DFT results

compound	symmetry	case	theory	remark	result
Lu₂NbVO₈	C2	at 3 GPa	PBEsol	-	calculated electronic band gap 2.56 eV
Fe₂Pd₅	C2/c	-1.6% uniaxial strain along [010]	EAM (force field)	-	strain-induced change in total energy 1.815 meV per atom; uniaxial stress σ (positive in tension) -2.605 GPa
Cs₂MgGe	Cmcm	-	MACE-MPA-0 (machine-learned potential)	-	lowest zone-center optical phonon frequency (negative if imaginary) 37.50 cm^-1
NaCaPbNbO₆	F4̄3m	on the lattice of NaSrPbNbO6	PBEsol	doubtful	hole conductivity effective mass (directional harmonic mean) 1.509 m_0
MgB₂O₄	I4/m	-	SevenNet-l3i5 (machine-learned potential)	-	lowest zone-center optical phonon frequency (negative if imaginary) 143.2 cm^-1
P₃Se₂S₂	C2/m	-	PBEsol	-	volume per atom 20.8 A^3/atom
V₃Co₂	P4/mmm	on the lattice of V3Ru2	EV93	-	density of states within about 0.2 eV of the Fermi energy 0.951 states/eV per atom; spin polarization around the Fermi energy 53.15 %; largest atomic spin magnetic moment 1.427 μ_B
Rb₆Fe₂O₅	Cm	-	r²SCAN	-	effective mass of electrons 0.71 m_0